Calculated properties

A (11-20) slab of trigonal ordered Rb0.5K2.5P in P3m1 (8.5 Å slab) was studied in r²SCAN, where its surface energy equals 0.28 J/m². A neutral vacancy on the oxygen sublattice in rhombohedral actinium scandium oxide AcScO3 in R-3c (calculated in a cell of 40 atoms) was studied in HISS, where its calculated widest gap near the Fermi level equals 3.685 eV and its calculated gap between filled and empty levels equals 2.488 eV. Within LDA, a (1 1 0) slab of tetragonal tantalum molybdenum nitride TaMoN in P4/nmm (10.8 Å slab) (remark: doubtful: it includes the strain energy of another functional's geometry) is found to have a surface energy of 2.80 J/m². Within PBEsol, hexagonal Y6FeSn2 intermetallic in P-62m is found to have a lowest optical phonon at the zone centre (negative if imaginary) of 82.79 cm⁻¹. A (0 1 0) slab of orthorhombic SrPtZn intermetallic in Pnma (8.9 Å slab) was studied in AM05, where its work function equals 2.48 eV. A (1 0 0) slab of tetragonal SrLaGaO4 (strontium lanthanum gallate) in I4mm (7.7 Å slab) was studied in PBEsol, where its ionization potential equals 4.63 eV. Within r²SCAN, the (100) surface of AuCuZn2 in Pmmn (4.4 Å film) (remark: doubtful) is found to have a density of states within about 0.2 eV of the Fermi level of 0.297 states/eV per atom. Within N12-SX, an atomically thin sheet of monoclinic CoTeBr in C2/m (5-layer) is found to have a calculated smallest direct gap of 1.763 eV. Within r²SCAN+rVV10, orthorhombic ordered PbSe0.4Te0.6 in Immm is found to have a calculated smallest direct gap of 0.737 eV. Within PBEsol, a (1 0 0) slab of tetragonal HfGeTe in P4/nmm (9.6 Å slab) is found to have a surface energy of 1.35 J/m². A (1 1 0) slab of orthorhombic potassium palladium selenide K2Pd3Se4 in Fmmm (8.2 Å slab) was studied in r²SCAN, where its mean distance to the nearest neighbour equals 2.628 Å, its distance between the film's outermost nuclei equals 6.766 Å and its shortest distance between two atoms equals 2.367 Å. Within HSE06, a neutral native selenium interstitial in orthorhombic YAgSeTe in Cmm2 (32-atom host supercell, chemical potentials taken from the elemental phases) (remark: doubtful: it includes the strain energy of another functional's geometry) is found to have a formation energy of 0.66 eV. Lead substituting for manganese in monoclinic Na3Mn2SbO6 in C2/m (1 in every 6 substituted) was studied in HSE06, where its lattice constant a equals 5.611 Å, its lattice constant b equals 9.654 Å, its lattice constant c equals 5.768 Å, its mean distance from the doped site to its 6 nearest neighbours equals 2.435 Å and its change in volume per atom equals 4.615 %. A neutral vacancy on the chromium sublattice (3-fold site) in tetragonal Cr5B2Ge in I4/mcm (calculated in a cell of 32 atoms) was studied in r²SCAN+rVV10, where its density of states within about 0.4 eV of the Fermi level equals 0.838 states/eV per atom. A (1 1 0) slab of monoclinic Nb2O3 (niobium sesquioxide) in C2/c (8.8 Å slab) was studied in PBEsol, where its density of states within about 0.2 eV of the Fermi level equals 0.383 states/eV per atom. monoclinic magnesium nickel oxide Mg5NiO6 in C2/m was studied in r²SCAN+rVV10, where its largest spin moment on one atom equals 1.643 μB. Pt substituting for Bi in Bi2CuO4 in P4/ncc (1 in 8) was studied in WC (remark: not the ground state; doubtful: it includes the strain energy of another functional's geometry), where its substitution energy equals 2.83 eV. A (10-10) slab of trigonal Mg3Y2Au4 intermetallic in P-3m1 (8.2 Å slab) was studied in MS0 (remark: doubtful), where its density of states within about 0.2 eV of the Fermi level equals 0.580 states/eV per atom. A (0 1 0) slab of double perovskite Ca2AlTaO6 (5.4 Å slab) was studied in r²SCAN+rVV10, where its electron affinity equals 1.49 eV. tetragonal LaSc2Al2 intermetallic in P4/mbm was studied in PBEsol, where its elastic constant C33 equals 129.3 GPa, its elastic constant C44 equals 54.26 GPa, its Poisson's ratio (Hill average) equals 0.218, its longitudinal speed of sound in a polycrystal equals 5.513 km/s, its transverse speed of sound in a polycrystal equals 3.309 km/s and its elastic Debye temperature equals 387.4 K. A (1 0 0) slab of monoclinic Ca3PdZn8 intermetallic in C2/m (13.1 Å slab) was studied in EV93, where its work function equals 2.83 eV. An atomically thin sheet of CuB2C8N8 (copper(II) tetracyanoborate) was studied in r²SCAN+D4, where its largest spin moment on one atom equals 0.755 μB. Ga substituting for Hg in Cu2HgI4 in P-42m (1 in 4) was studied in r²SCAN, where its net spin moment of the cell equals 0.926 μB and its largest spin moment on one atom equals 0.219 μB. A neutral vacancy on the platinum sublattice (site 3 of 3) in orthorhombic Pt5NiCu6 intermetallic in Immm (calculated in a cell of 36 atoms) was studied in WC, where its density of states within about 0.4 eV of the Fermi level equals 1.177 states/eV per atom.